Formula; System; Functional; Remark; Result
inward diffusion of N at the Si-terminated NbSi2(10-12) surface; 1.0 N atoms/nm², from its most stable site on the surface to that up to 2.15 Å deep; BEEF-vdW + harmonic transition-state theory on rescaled rev-vdW-DF2 geometries and vibrations; not checked against measurements; "log10 k (k in s⁻¹) at 200 °C -6.9; log10 k (k in s⁻¹) at 300 °C -3.4; log10 k (k in s⁻¹) at 400 °C -1.0"
Al(C2H5)3 adsorbed on the I-precovered (5.2 nm⁻²), Al/Sc-terminated Al3Sc(111) surface; lateral cell area: 1.16 nm²; rev-vdW-DF2; this method missed its lab check on clean surfaces; ΔE_ads (negative for stable adsorption) -0.72 eV